First-principles data

rev-vdW-DF2 with HSE06 band edges gives substitutional Tl in elemental silicon (atoms exchanged with reservoirs of the pure elements) (remark: not checked against measurements) an energy of defect formation with the Fermi level at the gap centre of 2.25 eV and an equilibrium charge state for a mid-gap Fermi level of -1 e. RPBE//rev-vdW-DF2 predicts that CH3CH2CH3(ads) → CH3CH2CH2(ads) + H(ads) on HfN(100) with mixed Hf/N termination (remark: not checked against measurements; the program warned about an electronic state) has a reaction energy relative to isolated adsorbed species, without coadsorbate interactions of -0.19 eV. HSE06 hybrid DFT predicts that an Ag interstitial in alpha-quartz silicon(IV) oxide in P3_221, #154 (most favourable atomic arrangement for each defect charge) (remark: a doubtful state; not checked against measurements) has a CTL (+1/-1) referenced to the valence band edge, cell volume changed hydrostatically by -1.5% of 5.555 eV, a CTL (+1/-1) referenced to the valence band edge, cell volume changed hydrostatically by +1.5% of 5.456 eV, a Fermi level above E_V at which the stable charge state changes between +1 and -1, with -2% biaxial strain in the (001) plane of 5.604 eV, a CTL (+1/-1) from the valence band edge at -1% strain, [100] uniaxial loading, most favourable orientation of 5.522 eV and a CTL (+1/-1) from the valence band edge at +1% strain, [100] uniaxial loading, most favourable orientation of 5.459 eV. HISS gives a Ge DB (Si3≡Ge•) near the relaxed-Si0.75Ge0.25(001)/SiO2 interface (0.5 Å into the Si0.75Ge0.25 from interface 2, total charge +1, reaction: Ge-H + H in a bond of the channel → bare Ge + H2) (remark: one path at one site in one model; the same calculation in HSE06 missed its lab check) an activation energy of the reverse reaction of 0.84 eV. r2SCAN+rVV10 on rescaled PBEsol geometries predicts that the Ru solute atom at the (111) surface of copper in Fm-3m, #225 ((332) vicinal, no reconstruction, step B (close-packed, triangular microfacet), 11.7 Å terraces, Ru_ad on the terrace, 1 Ru/7.6 Å of step) (remark: relaxed with another moment than this method's) has a local magnetic moment on Ru of 2.3 μB. LAK on r2SCAN geometries gives an O atom (bonded to 2 In and 1 Zn at 1.97 to 2.07 Å) in amorphous InGaZnO4 of low density (5.24 g/cm³) (defect-free, quenched sample 7) (remark: such values missed their lab check; a learned potential made the glass) a ¹⁷O quadrupole coupling C_Q (eQV_zz/h) of -4.47 MHz. RPBE ΔSCF on r2SCAN+rVV10 geometries gives a C atom (in C8H13Pt; bonded to H, 2 C and Pt; one of 4 alike) of the adsorbed product of the step Pt(MeCp)Me3 → Pt(MeCp)Me2* + Me* on (2×2)-O/Ru(0001) (0.25 ML, hcp hollow) (at a coverage of 0.99/nm²) (remark: its lab check passed, but had no case like this; the product may have lower forms) an E_B(C 1s) (E_F = 0, calibrated to one experimental line) of 284.43 eV. r2SCAN-D4//ωB97X-D3(BJ) gives gaseous GaH2(NH2) (name: amidodihydridogallium) (remark: this method's mean absolute error is over its lab check's limit) an IP_vert of 9.69 eV.